Nb2Sr6O11 (No. 1)
functional: r²SCAN+rVV10
net magnetic moment μ: 0.0 μB per atom

V4Bi2O13 (No. 36)
functional: r²SCAN+rVV10
net magnetic moment μ: 0.0 μB per atom

Sn2Cs2Te3 (No. 199)
functional: r²SCAN+rVV10
net magnetic moment μ: 0.0 μB per atom

SnMoW13V2As (No. 107)
functional: r2SCAN
remark: the magnetic order is undecided
net magnetic moment μ: 0.0 μB per atom

SnSrRbCsO4 (No. 82)
functional: HSE06
net magnetic moment μ: 0.0 μB per atom

MoZrN (No. 129)
functional: r²SCAN+rVV10
net magnetic moment μ: 0.0 μB per atom

Sn7HfMg7GeF48 (No. 1)
functional: r2SCAN
net magnetic moment μ: 0.0 μB per atom

Y5Ir2O12 (C2/m)
functional: r2SCAN
net magnetic moment μ: 0.0 μB per atom

CHP (R3m)
functional: r²SCAN+rVV10
net magnetic moment μ: 0.0 μB per atom

Ti5Hg3Br10 (No. 8)
functional: rev-vdW-DF2
net magnetic moment μ: 0.0 μB per atom

Na2Zn2Al7P9 (Imm2)
functional: LAK
net magnetic moment μ: 0.0 μB per atom

TiSb (titanium monoantimonide) (No. 198)
functional: r2SCAN
net magnetic moment μ: 0.0 μB per atom

In7GaO12 (C2/c)
functional: r2SCAN
net magnetic moment μ: 0.0 μB per atom

RhHfAs (No. 186)
functional: r2SCAN
net magnetic moment μ: 0.0 μB per atom

CsCuSiS3 (P21)
functional: r²SCAN+rVV10
net magnetic moment μ: 0.0 μB per atom

Ba25Ra7O32 (No. 221)
functional: r2SCAN
net magnetic moment μ: 0.0 μB per atom

InTi36MgSi16N18 (No. 187)
functional: r2SCAN
net magnetic moment μ: 0.0 μB per atom

Ti6Pd16Be7 (Fm-3m)
functional: LDA
net magnetic moment μ: 0.0 μB per atom

Sn2SeS (No. 11)
functional: r²SCAN+rVV10
net magnetic moment μ: 0.0 μB per atom

Sc3Hf6Ti3AsTe23 (P31m)
functional: r2SCAN
net magnetic moment μ: 0.0 μB per atom

Li3NbO4 (lithium orthoniobate) (No. 217)
functional: r2SCAN
net magnetic moment μ: 0.0 μB per atom

YLa3TlNa3Se8 (No. 166)
functional: r2SCAN
net magnetic moment μ: 0.0 μB per atom

YSc5ZrC4Sb2HF (R3m)
functional: r2SCAN
net magnetic moment μ: 0.0 μB per atom

ThCu2P2 (P-3m1)
functional: r2SCAN
net magnetic moment μ: 0.0 μB per atom

IrBaAs2 (No. 11)
functional: r2SCAN
net magnetic moment μ: 0.0 μB per atom

Zn4CuNi3 (No. 123)
functional: r2SCAN
net magnetic moment μ: 0.0 μB per atom

Al2IrTa3 (No. 191)
functional: r2SCAN
net magnetic moment μ: 0.0 μB per atom

AlNb (No. 123)
functional: r2SCAN
net magnetic moment μ: 0.0 μB per atom

Ti10Sc6C15 (No. 229)
functional: r2SCAN
remark: the magnetic order is undecided
net magnetic moment μ: 0.0 μB per atom

Nb3GaO6 (No. 182)
functional: r2SCAN
net magnetic moment μ: 0.0 μB per atom

Zr6Sc3K2O4N8 (No. 8)
functional: r2SCAN
net magnetic moment μ: 0.0 μB per atom

ZrHf2InRb3CsSbO12 (No. 1)
functional: PBEsol
net magnetic moment μ: 0.0 μB per atom